Computed values

With r²SCAN, we obtain for MnGaGe in P4/nmm (+1% biaxial strain in the (001) plane) a density of states within about 0.2 eV of the Fermi level of 0.479 states/eV per atom, a spin polarisation near the Fermi level of 12.12 % and a largest spin moment on one atom of 2.820 μB. Experiment gives unstrained MnGaGe (Cu2Sb type, P4/nmm) an ordered moment of 1.66 μB (for Mn, M(I) site). Calculations on La<sub>2</sub>CoGa<sub>8</sub> in P4/mmm (+1% uniaxial strain along [100]) with PET-OMat-S (machine-learned potential) yield an energy relative to the unstrained cell of 0.659 meV/atom and a uniaxial stress, positive in tension of 1.018 GPa. With r²SCAN+D3(BJ), we obtain for C<sub>9</sub>H<sub>9</sub>ClO<sub>3</sub> in P2<sub>1</sub> (at 1.5 GPa) a lowest optical phonon at the zone centre (negative if imaginary) of 40.12 cm⁻¹. With SCAN, we obtain for hcp elemental tantalum in P6<sub>3</sub>/mmc a density of states within about 0.2 eV of the Fermi level of 1.242 states/eV per atom.